Computed values

Within r2SCAN+rVV10//rev-vdW-DF2, CHOH on CO-precovered Mo(110) (10.7 CO/nm²) (simulation cell of 1.12 nm² in the surface plane) (remark: the same calculation in rev-vdW-DF2 missed its lab check on clean surfaces; an adsorbed state may be short-lived) is found to have a change in adsorption energy relative to the clean surface (positive = weaker binding) of 0.68 eV. Within r2SCAN+rVV10//rev-vdW-DF2, chd adsorbed on Ru(0001) precovered with 1.3 cod per nm² (1.59 nm² cell, chd: 1,3-cyclohexadiene, cod: 1,5-cyclooctadiene) (remark: the same calculation in rev-vdW-DF2 missed its lab check on clean surfaces; an adsorbed state may be short-lived; the clean surface's cell may differ in width) is found to have a change in adsorption energy relative to the clean surface (positive = weaker binding) of 0.50 eV.